First-principles data

Formula & Case & Theory & Remark & N 1s core-electron binding energy (CEBE) from E$_{F}$ on a scale anchored to one measured line [eV] \\
\hline
bare Ir(111) surface & N atom (bonded to 2 C and Zr, and to Ir of the surface; one of 3 alike) of intact adsorbed ZrCp(NMe2)3, surface concentration Γ = 0.98 nm⁻² & r2SCAN ΔSCF on r2SCAN+rVV10 geometries & its lab check passed, but had no case like this; at best metastable, as a reacted form is lower & 398.81 \\